First-principles data

Formula, Symmetry, Functional, Result
GaAlAsP, "R3m, No. 160", r2SCAN, "lattice contribution to the thermal conductivity at 300 K, maximized over direction (Boltzmann equation, r2SCAN functional) 51.76 W/m·K; lattice thermal conductivity enhancement on isotopic purification at 300 K (r2SCAN) 2.76 %"
YHS, "P-6m2, No. 187", r2SCAN, "lattice contribution to the thermal conductivity at 300 K, maximized over direction (Boltzmann equation, r2SCAN functional) 31.08 W/m·K"